Calculated properties

Crystal  Symmetry  System  Method  Distance between W and its nearest neighbor O in the -2 charge state [angstrom]
ordered Hf₀.₅Zr₀.₅O₂  P-1  Wᵢ, chemically ordered alloy  r²SCAN  2.10